When Ba1 Hf1 O9 Si3 (space group P-6c2, No. 188) is calculated with DFT (r2SCAN), the bulk modulus is 112 GPa.